DFT results

According to r2SCAN ΔSCF on r2SCAN+rVV10 geometries, a surface Ti atom (bonded to H and 8 Si, and to C of the adsorbate; 0.1 Å above the adsorbate-free surface's top heavy atom) beside intact adsorbed InMe3 on clean C54 TiSi$_2$(001) surface (coverage 0.64 per nm²) (remark: its lab check passed, but had no case like this; the thin slab distorts; the surface is metastable, as it has a lower form; at best metastable, as a reacted form is lower) has a Ti 2p3/2 chemical shift referenced to the substrate's own Ti 2p3/2 line of 0.79 eV, an initial-state contribution to the substrate-referenced titanium 2p3/2 binding-energy shift of 1.11 eV and a Ti 2p3/2 final-state shift vs. the substrate line of -0.32 eV.
At the ωB97X-D3(BJ) level, gaseous W(CO)3(NH3)⁻ (doublet, anion of: amminetricarbonyltungsten) shows a Hirshfeld charge on W of -0.15 e, an algebraically smallest Hirshfeld charge of an individual carbon monoxide ligand of -0.32 e, a maximum Hirshfeld ligand charge q$_{max}$(CO) of -0.31 e, a Hirshfeld ligand charge q(NH₃) of 0.11 e, a Hirshfeld spin population on the W atom of 0.68 and a min. Hirshfeld spin on one CO ligand of 0.02.
At the RPBE-D3//r2SCAN+rVV10 level, Cl(ads) on bare GaN(10$\bar{1}$0), atomic adsorption (coverage 1.01 per nm²) (remark: not checked against measurements) shows an adsorption energy, defined as E(adsorbate/surface) − E(surface) − E(free adsorbate) of -2.62 eV and an energy of adsorption from half an isolated Cl$_2$ molecule of -1.33 eV.
At the r2SCAN+rVV10 level, a slab model of the orthorhombic Pca21 ZrO$_2$ (001) surface (free-standing, 6 cation layers) (polar axis c, 1×2 cell, with 2 × (OH⁻ added on the positive face and H⁺ added on the negative face), doped with 1 Al for Zr and 1 interstitial H per 53 Å² cell, dopants in the outermost cation layer at the polarization's negative face) (remark: not checked against measurements) shows an average effective coordination number of Al of 4.5, a mean distance from Al to its bonded neighbours of 1.848 Å, an average atoms-in-molecules (AIM) charge on aluminum of 2.50 e, a min. Al–H dist. of 2.90 Å and a mean Δ(bond vector) far from dopants of 0.01 Å.
According to ωB97M-V//ωB97X-D3(BJ), the gas-phase dissociative electron attachment e⁻ + GeH3(OSiMe3) → GeH3 + OSiMe3⁻ (remark: not checked against measurements) has a reaction threshold energy from thermochemistry at 0 K of 1.49 eV.
According to rev-vdW-DF2//r2SCAN+rVV10, the reaction HfCp2Me2 → Hf(C5H5)2Me* + Me* (HfCp2Me2 = bis(cyclopentadienyl)dimethylhafnium) on amorphous WO$_3$ slab with a surface OH density of 4.1 per nm², modeling the native oxide on tungsten (1.46 nm² cell) (remark: not checked against measurements; one patch of a glass that a learned potential made) has a ΔE$_{rxn}$ (separated reactants → adsorbed products) of -1.41 eV.
At the r2SCAN + Landauer transport level, P substituting for Al at the (101)[010] symmetric tilt grain boundary in θ-CuAl2 (1.08 solute atoms per nm²) (remark: this method missed its lab check on pure metals' clean boundaries; a lower structure of the clean boundary exists; may not be converged) shows a solute-induced increase in specific grain boundary resistance of 0.107 fΩ m², a specific resistance (resistance × area) of 0.775 fΩ m², an average probability of electron reflection of 43.1 % and a Landauer conductance divided by cross-sectional area of 0.5560 ×10¹⁵ S/m².
At the r2SCAN+rVV10//rev-vdW-DF2 level, cyclo[C(C(C)(CH$_3$))CCHC(CH$_3$)(O)CHCH](ads) + O(ads) → cyclo[C(C(C)(CH$_2$))CCHC(CH$_3$)(O)CHCH](ads) + OH(ads) on Ru(10$\bar{1}$1) (remark: not checked against measurements) shows a reaction energy at infinite separation of the adsorbed species of 0.33 eV.